Computed values

We ran DD-r²SCANH on monazite-type CaSO4 and found that its lowest direct band-to-band transition energy minus band gap in DD-r2SCANH is 0.10 eV.
When rhombohedral LiNbO3 in R3c is calculated with DD-r²SCANH with spin-orbit coupling, the lowest direct band-to-band transition energy minus band gap in DD-r2SCANH is 0.09 eV.
When B4P2O11 in C2 is calculated with DD-r²SCANH, the lowest direct band-to-band transition energy minus band gap in DD-r2SCANH is 0.03 eV.
When Rb2Sr(SeO4)2 in R-3m is calculated with DD-r²SCANH with spin-orbit coupling, the lowest direct band-to-band transition energy minus band gap in DD-r2SCANH is 0.00 eV.
We ran DD-r²SCANH with spin-orbit coupling on KNbO3 in P4mm and found that its lowest direct band-to-band transition energy minus band gap in DD-r2SCANH is 0.90 eV.
We ran DD-r²SCANH with spin-orbit coupling on Ba5Ta2O9Cl2 in P63/mmc and found that its lowest direct band-to-band transition energy minus band gap in DD-r2SCANH is 0.00 eV.
We ran DD-r²SCANH with spin-orbit coupling on Pb2CdWO6 in Fm-3m and found that its lowest direct band-to-band transition energy minus band gap in DD-r2SCANH is 0.25 eV.
When HgPt2I6 in C2/m is calculated with DD-r²SCANH with spin-orbit coupling, the lowest direct band-to-band transition energy minus band gap in DD-r2SCANH is 0.24 eV.
We ran DD-r²SCANH on B3P in R-3m and found that its lowest direct band-to-band transition energy minus band gap in DD-r2SCANH is 0.08 eV.
We ran DD-r²SCANH with spin-orbit coupling on monoclinic Lu2O3 in C2/m and found that its lowest direct band-to-band transition energy minus band gap in DD-r2SCANH is 0.03 eV.
When Ba3Si2B6O16 in P-1 is calculated with DD-r²SCANH with spin-orbit coupling, the lowest direct band-to-band transition energy minus band gap in DD-r2SCANH is 0.16 eV.
We ran DD-r²SCANH with spin-orbit coupling on stibiotantalite (TaSbO4) and found that its lowest direct band-to-band transition energy minus band gap in DD-r2SCANH is 0.00 eV.
When AgAuS in Cmcm is calculated with DD-r²SCANH with spin-orbit coupling, the lowest direct band-to-band transition energy minus band gap in DD-r2SCANH is 0.79 eV.
When BaCeO3 in Pm-3m is calculated with DD-r²SCANH with spin-orbit coupling, the lowest direct band-to-band transition energy minus band gap in DD-r2SCANH is 0.24 eV.
We ran DD-r²SCANH with spin-orbit coupling on strontianite (SrCO3) in Pnma and found that its lowest direct band-to-band transition energy minus band gap in DD-r2SCANH is 0.02 eV.
We ran DD-r²SCANH with spin-orbit coupling on Ba3Pb2O7 in Cmcm and found that its lowest direct band-to-band transition energy minus band gap in DD-r2SCANH is 0.00 eV.